## fluorite-type NbH₂
LAK results
electronic density of states near the Fermi level (within about 0.4 eV): 0.353 states/eV per atom

## Ge₂SiC (space group Pmn2₁)
PBEsol results
electronic density of states near the Fermi level (within about 0.4 eV): 0.247 states/eV per atom